* gaseous ClF3, name: chlorine trifluoride: ωB97X-D3(BJ) shortest central atom–ligand distance d(Cl–F) 1.597 Å, longest Cl–F distance from the central atom to a ligand 1.691 Å, θ$_{min}$(F–Cl–F) 87 deg, max. bond angle F-Cl-F 174 deg
* gaseous ClF5⁺, doublet, cation of: chlorine pentafluoride: ωB97X-D3(BJ) shortest central atom–ligand distance d(Cl–F) 1.534 Å, longest Cl–F distance from the central atom to a ligand 1.588 Å, θ$_{min}$(F–Cl–F) 90 deg, max. bond angle F-Cl-F 175 deg